Ga3NP2 (R3) / HSE06 / calculated widest gap in the density of states around E_F 0.315 eV / calculated E_LUMO − E_HOMO 0.315 eV
Sc2H2ClBr3 (P3m1) / DSH / calculated widest gap in the density of states around E_F 4.635 eV / calculated E_LUMO − E_HOMO 4.635 eV
wurtzite GaAs, bromine dopant on an arsenic site, 1 of 24 replaced / HSE06 / calculated widest gap in the density of states around E_F 1.179 eV / calculated E_LUMO − E_HOMO 0.000 eV [experiment: undoped GaAs (phase not stated): band gap 1.4 eV (n+ layer, rounded value)]
Al5InAs5Sb (Pm) / DD-r²SCANH / calculated widest gap in the density of states around E_F 1.617 eV / calculated E_LUMO − E_HOMO 1.617 eV
Zn6S2Se3Te (P-4m2), V_Se⁰ (site 2 of 2), cell size N_atoms = 24 / HSE06 / calculated widest gap in the density of states around E_F 2.024 eV / calculated E_LUMO − E_HOMO 2.024 eV
GaCuBe2Te4 (I-42m), In_Ga, 1/4 substitution / HSE06 / calculated widest gap in the density of states around E_F 1.635 eV / calculated E_LUMO − E_HOMO 1.635 eV
cotunnite-type CaF2, Ti_Ca, 1/8 substitution / PBEsol / calculated widest gap in the density of states around E_F 5.785 eV / calculated E_LUMO − E_HOMO 0.831 eV [experiment: undoped CaF2 (Fm-3m): band gap 12.0 eV (298 K)]
ZnHg2Cd3Se6 (Pm) / LC-ωPBE / calculated widest gap in the density of states around E_F 5.523 eV / calculated E_LUMO − E_HOMO 5.523 eV